Calculated properties

| compound | space group | case | method | remark | result |
|---|---|---|---|---|---|
| AgNa2I3 | Immm | - | GGA-PBEsol | - | volume per atom 31 Å³/atom |
| CdMgS2 | P3m1 | uniaxial strain ε = -2% along [1-100] | r²SCAN | - | volume per atom 24 Å³/atom |
| GaPt2Ag4Ge | P-6m2 | - | SevenNet-l3i5 (machine-learned potential) | - | volume per atom 18 Å³/atom |
| Mg4Cd2S5Se | R3m | - | HSE | - | calculated E_g 2.9 eV |
| Ga4CdP4S | R3m | - | r2SCAN+SOC | doubtful: it includes the strain energy of another functional's geometry | formation energy from the elements -0.6 eV per atom |
| Mg2Ba2SeS3 | Pmm2 | uniaxial strain ε = -1% along [001] | GGA-PBEsol | - | E_strained − E_unstrained 0.668 meV atom⁻¹; longitudinal stress in uniaxial tension (+) or compression (−) -0.846 GPa |
| Mg2PN3 | Cmc21 | - | r2SCAN+D3(BJ) | - | lowest Γ-point phonon frequency excluding acoustic modes (imaginary reported as negative) 243.4 cm⁻¹; average high-frequency dielectric constant 3.957; long-wavelength refractive index n_∞ averaged over polarisation directions 1.989 |
| AlRu2Sc3 | P4/mmm | - | PET-OMAD-S (machine-learned potential) | - | G_VRH 57.93 GPa; Young's modulus (Voigt–Reuss–Hill average) 148.5 GPa; stiffness matrix element C11 216.0 GPa; stiffness matrix element C12 69.30 GPa; stiffness matrix element C13 74.56 GPa; stiffness matrix element C33 161.4 GPa |
| MgZn4Te5 | I-4m2 | - | GGA-PBEsol | - | static relative permittivity 11 |
| PdK2ClBr3 | Amm2 | - | GGA-PBEsol | - | lowest Γ-point phonon frequency excluding acoustic modes (imaginary reported as negative) 46.50 cm⁻¹ |
| Zn2SeTe | R-3m | - | r²SCAN | - | formation energy from the elements -0.4 eV per atom |
| RbAgF2 | R-3m | - | RPA@r2SCAN | - | formation energy from the elements -1.9 eV per atom |